DFT results

Calculations on C14H11ClN2OS in P-1, triclinic with r2SCAN+rVV10 yield a hole mass (along a) of 3.1 m_e.

With r2SCAN+rVV10, we obtain for AuI5Rb2 in I4mm, tetragonal a hole mass (in the ab plane) of 0.18 m_e and a hole mass (along c) of 2.4 m_e.

Calculations on PtS8Ti3 in R-3m, rhombohedral with r2SCAN+rVV10 yield a hole mass (in the ab plane) of 0.23 m_e and a hole mass (along c) of 5.6 m_e.

With r2SCAN+rVV10, we obtain for Ba2CsI5 in Immm, orthorhombic a hole mass (along a) of 5.8 m_e, a hole mass (along b) of 9.0 m_e and a hole mass (along c) of 15 m_e.

Calculations on AsCaNSr2 in Imma, orthorhombic with r2SCAN+rVV10 yield a hole mass (along a) of 0.23 m_e, a hole mass (along c) of 0.78 m_e and a hole mass (along b) of 0.87 m_e.

With r²SCAN, we obtain for BeNaS3V in Cmcm, orthorhombic a hole mass (along a) of 0.79 m_e, a hole mass (along c) of 4.1 m_e and a hole mass (along b) of 6.2 m_e.

With r2SCAN+U+rVV10, we obtain for Br5MnRb3 in I4/mcm, tetragonal a hole mass (in the ab plane) of 7.0 m_e and a hole mass (along c) of 7.0 m_e.

Calculations on Ag2TcCl6 in R-3 with r2SCAN+rVV10 yield a hole mass (in the ab plane) of 4.3 m_e and a hole mass (along c) of 3.2 m_e.

With r2SCAN+rVV10, we obtain for IrS6Sb3 in P21/m, monoclinic a hole mass (at 16° from the normal to the ab plane) of 0.72 m_e, a hole mass (along b) of 0.83 m_e and a hole mass (at 16° from a) of 1.9 m_e.

Calculations on IrHBr4 in C2/c with r2SCAN+rVV10 yield a hole mass (at 11° from [10−1]) of 1.6 m_e, a hole mass (at 6° from [101]) of 9.9 m_e and a hole mass (along b) of 14 m_e.

Calculations on Na3Sr2NpO6 in C2/m with r²SCAN yield a hole mass (at 13° from [10−1]) of 13 m_e and a hole mass (at 10° from [101]) of 28 m_e.

Calculations on Rb2MnVS4 in Fddd with r2SCAN+rVV10 yield a hole mass (along a) of 1.2 m_e and a hole mass (along c) of 7.3 m_e.

Calculations on AlK3O3 in C2/m, monoclinic with r²SCAN yield a hole mass (at 4° from [101]) of 11 m_e, a hole mass (at 8° from [10−1]) of 27 m_e and a hole mass (along b) of 28 m_e.

Calculations on K2Mn3Te4 in Ibam with r2SCAN+rVV10 yield a hole mass (along c) of 1.2 m_e, a hole mass (along b) of 2.3 m_e and a hole mass (along a) of 2.4 m_e.

Calculations on CeCuF8Rb2 in P-1, triclinic with r²SCAN yield a hole mass (at 15° from a) of 11 m_e, a hole mass (at 15° from [1−1−1]) of 34 m_e and a hole mass (at 8° from [11−1]) of 42 m_e.

With r2SCAN+rVV10, we obtain for Br6KNa2Sb in R3, rhombohedral a hole mass (in the ab plane) of 10 m_e and a hole mass (along c) of 23 m_e.